DFT results

cubic KHg2TaF6 in No. 225 was studied in DFT-HSE06, where its calculated Eg (direct) equals 4.10 eV.